Simulation summary

Compound, Case, Theory, Remark, Result
"silicon (100)-(2×1) with coadsorbed OH and H (one of each per dimer, non-alternating along the row) after replacement of OH with fluorine to a coverage of 3.4 × 10¹⁴ atoms/cm²", "recoil ejection of SiF from the surface, COM kick to SiF along the outward normal, 3 Si-Si bonds to slab, group's Si at depth 1.51 Å from topmost atom, A_cell = 1.18 nm², T = 0 K", r²SCAN molecular dynamics, "this method missed its lab check on differences between elements' cohesive energies; a weaker kick sends it skimming sideways, and might free it in the end; the threshold for a recoil of one of its atoms alone could be quite different", critical recoil energy 8.44 eV; threshold recoil energy normalized to the frozen-atom removal energy 1.32
antipolar Pbca phase of Hf0.5Zr0.5O2 with La substituted on 12.5% of the cation sites and 3.12% of the O sites vacant for charge compensation, "coherent with the (111) plane of the polar phase at -2% biaxial strain, in its own most stable orientation, one SQS supercell (Hf14Zr14La4O62)", r²SCAN+rVV10, -, volume per cation 34.04 Å3; mean of the two in-plane normal stresses (positive in tension) -6.3 GPa
CH2CNH adsorbed on the Co/Si termination of CoSi2(110), -, RPBE//rev-vdW-DF2, the same calculation in rev-vdW-DF2 missed its lab check, "Ead (negative = bound) -1.52 eV; ΔEf (vs. CH4(g), NH3(g), H2(g)) 2.90 eV"
CrO2Cl2···SiCl3 pre-reaction complex for gas-phase abstraction leading to CrO2Cl + SiCl4, doublet state, r²SCAN-D4//ωB97X-D3(BJ), not checked against measurements, H − H(separated reactants) at 298 K -7.8 kJ/mol